{"compound": "hydroxylated α-cristobalite SiO2(101) (single silanols, 4.9 OH/nm²)", "system": "O atom (in a molecule with no bond to the surface; bonded to C; accepting 2 H bonds from O) of intact adsorbed CF3COOH, surface coverage 0.61 nm⁻²", "method": "HSE06 ΔSCF on r2SCAN+rVV10 geometries", "remark": "not checked against measurements", "core-level O 1s binding-energy shift (relative to O bonded to C in gaseous CF3COOH) [eV]": -0.59}
{"compound": "amorphous gallium zinc oxide with an atomic Ga:Zn ratio of 1:2", "system": "Zn atom (bonded to 4 O at 1.91 to 2.10 Å), non-defective cell, melt-quench realization 2", "method": "r2SCAN", "remark": "such values missed their lab check; a learned potential made the glass; the sign means little, as η is near 1", "quadrupole coupling C_Q of ⁶⁷Zn [MHz]": -22.1, "field-gradient asymmetry η": 0.99}
{"compound": "Cu2O", "space_group": "Pn-3m", "system": "N on O's site, charge -1, atom: O with 4 Cu at 1.83 to 1.87 Å, 3.7 Å from the defect", "method": "r2SCAN ΔSCF", "remark": "such values missed their lab check", "core-level O 1s binding-energy shift (relative to the perfect crystal) [eV]": -0.57, "initial-state part of the O 1s shift (relative to the perfect crystal) [eV]": -0.57, "final-state (screening) part of the O 1s shift (relative to the perfect crystal) [eV]": 0.00}
{"compound": "Cu", "space_group": "Fm-3m", "system": "free-standing 1.35 nm diameter [100] nanowire, 45 atoms per repeat, 300 K, current along the wire", "method": "r2SCAN", "remark": "not checked against measurements", "ballistic conductance [G₀]": 18.4, "ballistic conductance per cross-sectional area [×10¹⁵ S/m²]": 0.990, "ratio to the bulk's ballistic conductance per area": 0.895, "ratio to the bulk's conductivity (at the same constant relaxation time)": 0.753}
{"compound": "polar orthorhombic (Pca21) Hf0.5Zr0.5O2 with Y on 6.25% of the cation sites and compensating vacancies on 1.56% of the O sites", "system": "(111) film at +2% biaxial strain, one quasi-random Hf15Zr15Y2O63 cell, lowest unconstrained path found for polarization reversal in 32 formula units", "method": "r2SCAN+rVV10", "remark": "not checked against measurements", "switching barrier [meV per formula unit]": 20.5}
{"compound": "Ru(CH3C(CH2)C(CH2)CH2) adsorbed on Ru/Si-terminated CsCl-type RuSi(110)", "method": "rev-vdW-DF2", "shortest bond from adsorbate Ru to surface Si [Å]": 2.35, "shortest bond from adsorbate Ru to surface Ru [Å]": 2.48, "shortest bond from adsorbate C to surface Ru [Å]": 2.30, "longest Ru-C bond length within the adsorbate [Å]": 2.23, "longest C-C bond length within the adsorbate [Å]": 1.50}
{"compound": "surface reaction CH2CO_ads → CH2_ads + CO_ads over Ru(10-15)", "method": "harmonic transition-state theory on RPBE//rev-vdW-DF2", "remark": "the saddle is mainly another motion than the bond's breaking", "log10 of the forward rate constant in s⁻¹ (200 °C)": 11.4, "log10 of the forward rate constant in s⁻¹ (300 °C)": 11.8, "log10 of the forward rate constant in s⁻¹ (400 °C)": 12.2, "log10 of the backward rate constant in s⁻¹ (300 °C, per site at unit coverages)": 5.6, "log10 of the reaction probability per collision from the gas (300 °C)": 0.0}
{"compound": "hexagonal indium mononitride", "system": "In-site P (PIn), +2 charge state, 1 × 10²⁰ defects per cm³, excluding scattering by free carriers, isotropic average", "method": "r2SCAN + T-matrix and Boltzmann transport", "remark": "this method missed its lab check on dopants that give free carriers; the defect's scattering is probably a little low", "lattice thermal conductivity at 300 K (with only the defect's force-constant change) [W/(m K)]": 62.3}
{"compound": "bare (0001) β-Si3N4", "system": "surface Si atom (bonded to 3 N, and to C of the adsorbate; 0.2 Å below the adsorbate-free surface's top heavy atom; one of 2 alike) beside reacted ZnEt2 (split into C2H5Zn (on N and Si) and C2H5 (on Si)), surface coverage 0.67 nm⁻²", "method": "PBEsol ΔSCF on r2SCAN+rVV10 geometries", "remark": "its lab check passed, but had no case like this; the surface is metastable, as it has a lower form; other products may be lower", "core-level Si 2p3/2 binding energy (from the vacuum level of the adsorbate-free surface, calibrated to one measured line) [eV]": 106.06, "core-level Si 2p3/2 binding-energy shift (relative to the substrate's own line) [eV]": -0.67}
{"compound": "isolated system of one neutral lithium atom and one neutral bromine atom", "system": "ΔE = E_pair − ΣE_atom, lowest electronic state identified", "method": "scalar-relativistic MP2", "remark": "not checked against measurements", "interaction energy (0.1 Å apart) [eV]": 7369.6, "interaction energy (0.2 Å apart) [eV]": 2117.2, "interaction energy (0.25 Å apart) [eV]": 1323.7, "interaction energy (0.3 Å apart) [eV]": 892.8, "interaction energy (0.35 Å apart) [eV]": 637.5, "interaction energy (0.4 Å apart) [eV]": 470.3}
{"compound": "the gas-phase ion-pair formation e⁻ + BMe2(OiPr) → BMe2⁺ + OiPr⁻ + e⁻", "method": "r2SCAN-D4//ωB97X-D3(BJ)", "remark": "not checked against measurements", "thermochemical threshold energy at 0 K [eV]": 9.98}
{"compound": "reaction Mo((CH3)3CN)2Cl2(g) + CH3CH(CH3)OH(g) → Mo(s) + 2 CH3C(CH2)CH3(g) + CH3C(CH3)O(g) + H2(g) + N2(g) + 2 HCl(g)", "method": "ωB97M(2) with measured sublimation enthalpies", "remark": "the same calculation in ωB97M-V missed its lab check", "reaction enthalpy at 298 K [eV]": 2.39}
{"compound": "InGaZnO4 (amorphous, low density, 5.24 g/cm³)", "system": "O atom (bonded to 1 In, 1 Ga and 2 Zn at 1.91 to 2.27 Å), non-defective cell, melt-quench realization 6", "method": "HSE06 on r2SCAN geometries", "remark": "such values missed their lab check; a learned potential made the glass", "quadrupole coupling C_Q of ¹⁷O [MHz]": -3.86}
{"compound": "Zr-O bond breaking by H2O2(aq), without O-O scission, in ZrO2 modeled as a Zr(OH)2F-OZr(OH)3 cluster", "system": "plus 3 explicit H2O, etchant conc. 1 M, route beginning with attachment of the incoming group to the metal", "method": "B3LYP-D4/C-PCM", "remark": "this method missed its lab check; a lower path may exist; the metal has fewer neighbors than in many solids, so may react far more easily than its film; the metal may hold too few waters; ωB97M-V's barriers on metals are below measured ones; forms with a further bridge, which can be much lower, were left out", "Gibbs energy rise at 25 °C (between the two points that set ωB97M-V's barrier) [kJ/mol]": 90.7}
{"compound": "one Rh atom adsorbed on 6% biaxially tensile-strained free-standing pristine monolayer 1H-MoS2", "system": "adatom at its adsorption site, supercell with 81 sheet atoms", "method": "r2SCAN+rVV10", "highest filled level relative to the vacuum (on the atom's side) [eV]": -5.57, "lowest empty level relative to the vacuum (on the atom's side) [eV]": -5.32}
{"compound": "clean m-HfO2(-111)", "system": "O atom (bonded to H and C, and to Hf of the surface; donating an H bond to O) of intact adsorbed iPrOH, surface coverage 0.76 nm⁻²", "method": "PBEsol ΔSCF on r2SCAN+rVV10 geometries", "remark": "not checked against measurements", "core-level O 1s binding-energy shift (relative to O bonded to H and C in gaseous iPrOH) [eV]": -0.82}